According to r2SCAN, Se replacing S (Se_{S}) in MgSc₃S (Pm3̄m) (doped with 25% selenium) has a lattice parameter along the a axis of 4.910 Å, a ⟨d⟩ from the doped site to its 6 NNs of 2.514 Å and a relative change in volume per atom of 2.449 %. At the PBEsol level, Ba2CaScTi2O9 (P-3m1) shows a heat of formation of -3.10 eV per atom.